DFT results

formula	symmetry	theory	result
BaPd4SbAs2	P4/mmm	r2SCAN	electrons per atom (filled shells, Ba 5p) 6.0; band centre from the Fermi level (filled shells, Ba 5p) -13.28 eV; electrons per atom (filled shells, Pd 4d) 9.4; band centre from the Fermi level (filled shells, Pd 4d) -3.11 eV; electrons per atom (filled shells, Sb 5s) 1.6; band centre from the Fermi level (filled shells, Sb 5s) -10.19 eV
H7 N2 O5 P1 V1	P2_1, no. 4	r2SCAN+U+rVV10	electrons per atom (filled shells, N 2p) 4.3; band centre from the valence band top (filled shells, N 2p) -7.05 eV; electrons per atom (filled shells, H 1s) 0.5; band centre from the valence band top (filled shells, H 1s) -7.94 eV
C14H12BBrF4O2	P-1, no. 2	r2SCAN+rVV10	electrons per atom (filled shells, O 2p) 4.3; band centre from the valence band top (filled shells, O 2p) -3.25 eV; electrons per atom (filled shells, Br 4p) 4.3; band centre from the valence band top (filled shells, Br 4p) -3.80 eV; electrons per atom (filled shells, F 2p) 5.6; band centre from the valence band top (filled shells, F 2p) -3.27 eV
Sr2PtCuN	P4/mmm	r2SCAN	electrons per atom (filled shells, Pt 5d) 9.6; band centre from the Fermi level (filled shells, Pt 5d) -2.23 eV; electrons per atom (filled shells, Cu 3d) 9.5; band centre from the Fermi level (filled shells, Cu 3d) -3.25 eV; electrons per atom (filled shells, N 2p) 4.7; band centre from the Fermi level (filled shells, N 2p) -2.95 eV
BaGa	Pnma	r2SCAN	electrons per atom (filled shells, Ba 5p) 5.9; band centre from the Fermi level (filled shells, Ba 5p) -14.13 eV; electrons per atom (filled shells, Ga 4s) 1.3; band centre from the Fermi level (filled shells, Ga 4s) -5.90 eV; electrons per atom (filled shells, Ga 4p) 2.8; band centre from the Fermi level (filled shells, Ga 4p) -1.68 eV
O1 P2 Sr4	Cmce, no. 64	r2SCAN+rVV10	electrons per atom (filled shells, P 3p) 4.9; band centre from the valence band top (filled shells, P 3p) -0.89 eV; electrons per atom (filled shells, O 2p) 5.4; band centre from the valence band top (filled shells, O 2p) -3.00 eV
C5H5Ag2Cl2NS	P2_1/c, no. 14	r2SCAN+rVV10	electrons per atom (filled shells, H 1s) 0.6; band centre from the valence band top (filled shells, H 1s) -7.10 eV; electrons per atom (filled shells, S 3p) 4.4; band centre from the valence band top (filled shells, S 3p) -2.98 eV; electrons per atom (filled shells, Cl 3p) 5.6; band centre from the valence band top (filled shells, Cl 3p) -2.53 eV
Br6 Ca1 Cs2 Pu1	Fm-3m, no. 225	r2SCAN+U	electrons per atom (filled shells, Cs 5p) 6.0; band centre from the valence band top (filled shells, Cs 5p) -10.85 eV; electrons per atom (filled shells, Pu 6d) 1.1; band centre from the valence band top (filled shells, Pu 6d) -5.43 eV; electrons per atom (filled shells, Pu 5f) 6.0; band centre from the valence band top (filled shells, Pu 5f) -0.35 eV
Cl6 Mn1 Sn2	P4_2/mnm, no. 136	r2SCAN+U+rVV10	electrons per atom (filled shells, Mn 3d) 5.2; band centre from the valence band top (filled shells, Mn 3d) -3.54 eV; electrons per atom (filled shells, Sn 5s) 2.0; band centre from the valence band top (filled shells, Sn 5s) -4.80 eV; electrons per atom (filled shells, Sn 5p) 1.3; electrons per atom (filled shells, Cl 3p) 5.5
DyCu2In	Fm-3m	r2SCAN	electrons per atom (filled shells, Dy 5d) 2.6; band centre from the Fermi level (filled shells, Dy 5d) -2.36 eV; electrons per atom (filled shells, Cu 3d) 9.7; band centre from the Fermi level (filled shells, Cu 3d) -3.04 eV; electrons per atom (filled shells, In 5s) 1.2; band centre from the Fermi level (filled shells, In 5s) -6.13 eV
C2 Ga2 Ta3 Ti1	P3m1, no. 156	r2SCAN	electrons per atom (filled shells, Ti 3d) 2.8; band centre from the Fermi level (filled shells, Ti 3d) -2.74 eV; electrons per atom (filled shells, Ta 5d) 3.9; band centre from the Fermi level (filled shells, Ta 5d) -3.64 eV; electrons per atom (filled shells, Ga 4s) 1.1; band centre from the Fermi level (filled shells, Ga 4s) -6.69 eV
Co6 Mn5 Ru1	Cmmm, no. 65	r2SCAN	electrons per atom (filled shells, Mn 3d) 5.7; band centre from the Fermi level (filled shells, Mn 3d) -2.05 eV; electrons per atom (filled shells, Co 3d) 7.8; band centre from the Fermi level (filled shells, Co 3d) -1.95 eV; electrons per atom (filled shells, Ru 4d) 7.4; band centre from the Fermi level (filled shells, Ru 4d) -3.16 eV
C3 Ga3 Mo4 V2	C2/c, no. 15	r2SCAN	electrons per atom (filled shells, V 3d) 3.9; band centre from the Fermi level (filled shells, V 3d) -2.73 eV; electrons per atom (filled shells, Mo 4d) 5.2; band centre from the Fermi level (filled shells, Mo 4d) -3.52 eV; electrons per atom (filled shells, Ga 4s) 1.1; band centre from the Fermi level (filled shells, Ga 4s) -6.91 eV
Ge1 Pt1 Si1 Sr1	Cmcm, no. 63	r2SCAN	electrons per atom (filled shells, Pt 5d) 9.0; band centre from the Fermi level (filled shells, Pt 5d) -4.26 eV; electrons per atom (filled shells, Ge 4s) 1.5; band centre from the Fermi level (filled shells, Ge 4s) -8.66 eV; electrons per atom (filled shells, Ge 4p) 3.2; band centre from the Fermi level (filled shells, Ge 4p) -2.74 eV
Cd2 F9 Pb1 Tl3	P-3m1, no. 164	r2SCAN	electrons per atom (filled shells, Tl 6s) 1.9; band centre from the valence band top (filled shells, Tl 6s) -3.06 eV; electrons per atom (filled shells, Tl 6p) 0.4; band centre from the valence band top (filled shells, Tl 6p) -3.30 eV; electrons per atom (filled shells, Pb 6s) 1.9; band centre from the valence band top (filled shells, Pb 6s) -4.48 eV
Ti3TaC2N2	R-3m	r2SCAN	electrons per atom (filled shells, N 2p) 4.2; band centre from the Fermi level (filled shells, N 2p) -5.28 eV